Calculations on a (100)-oriented orthorhombic Zn₂MgSe₂Te surface (Imm2, orthorhombic) (4.1 Å film) with HSE yield an EA of 2.91 eV. Calculations on a (001)-oriented orthorhombic SnCdTlKTe₄ surface (I222, orthorhombic) (12.7 Å film) with optB88-vdW yield an EA of 4.29 eV.